{"compound": "barium calcium zirconium oxide Ba₃CaZr₄O₁₂", "space_group": "No. 111", "method": "SevenNet-l3i5+D3(BJ) (machine-learned potential)", "remark": "doubtful: the cell and its end members may not have kept one structure", "ΔH_mix relative to BaZrO₃ (I4/mcm) and CaZrO₃ (I4/mcm) [meV atom⁻¹]": 17.89}